Compound & Space group & Case & Theory & Remark & Result & experimental value \\
\hline
MoVSe₂Te₂ & P3m1 & Sc_{V}, 1-in-4 replacement & r²SCAN+rVV10 & - & unit-cell parameter a 3.472 Å; lattice constant c 13.56 Å; average distance from the dopant site to its 6 nearest neighbors 2.742 Å; ΔV_atom/V_atom 1.965 % & - \\
ZrRhAs & Pnma & - & DFT (r2SCAN) & - & unit-cell parameter a 6.652 Å; b lattice parameter 3.927 Å; lattice constant c 7.583 Å; D_calc 9.022 g/cm^3; ⟨dNN⟩ 2.592 Å; minimum distance between any two atoms 2.504 Å & - \\
lithium niobate-type ZnGeO₃ & - & - & DFT (r2SCAN) & - & unit-cell parameter a 5.025 Å; lattice constant c 13.07 Å & - \\
IrNi₅CuAu intermetallic & Immm & - & DFT (PBEsol) & - & unit-cell parameter a 5.103 Å; b lattice parameter 5.236 Å; lattice constant c 7.111 Å; D_calc 13.04 g/cm^3; ⟨dNN⟩ 2.550 Å; mean Cu–neighbor distance (12 nearest neighbors) 2.561 Å & - \\
cadmium mercury telluride (Cd₄Hg₃Te₇) & Cm & - & DFT (r2SCAN) & - & unit-cell parameter a 8.042 Å; b lattice parameter 4.643 Å; lattice constant c 26.64 Å & - \\
barium palladium germanide (Ba₃Pd₂Ge₄) & - & film with its surfaces parallel to the (110) planes, film thickness ~8 Å, plane indexed on the ordered lattice & DFT (PBEsol) & - & unit-cell parameter a 6.592 Å; b lattice parameter 9.034 Å; ⟨dNN⟩ 2.683 Å; geometric thickness (center to center of the outermost atoms) 6.624 Å & - \\
TaPd intermetallic & P4/nmm & In_{Pd}, 1-in-16 replacement & DFT (r2SCAN) & - & unit-cell parameter a 3.300 Å; lattice constant c 6.089 Å; average distance from the dopant site to its 14 nearest neighbors 2.986 Å; ΔV_atom/V_atom 1.115 % & - \\
barium iron niobium oxide (Ba₂FeNbO₆) & Fm3̄m & - & DFT (r2SCAN) & not the ground state & unit-cell parameter a 8.113 Å & - \\
SrCa₈Mg₄ intermetallic & C2/m & Ta_{Ca} (14-fold site), 1-in-16 replacement & DFT (r2SCAN) & - & unit-cell parameter a 13.50 Å; b lattice parameter 11.87 Å; lattice constant c 6.654 Å; average distance from the dopant site to its 14 nearest neighbors 3.645 Å; ΔV_atom/V_atom -4.458 % & - \\
W₃MoSe₃Te₅ & P3m1 & Sc_{W} (next to 6 Se), 1-in-9 replacement & r²SCAN+rVV10 & - & unit-cell parameter a 3.494 Å; lattice constant c 27.33 Å; average distance from the dopant site to its 6 nearest neighbors 2.694 Å; ΔV_atom/V_atom 1.710 % & - \\
Sr₂Pd₄PSb₃ & P4̄m2 & S_{P}, 1-in-4 replacement & DFT (r2SCAN) & - & unit-cell parameter a 4.631 Å; lattice constant c 10.42 Å; average distance from the dopant site to its 4 nearest neighbors 2.732 Å; ΔV_atom/V_atom 0.420 % & - \\
NbAs & I41md & - & DFT (r2SCAN) & - & unit-cell parameter a 3.459 Å; lattice constant c 11.76 Å & a = 3.452, c = 11.68 Å (NbAs type) \\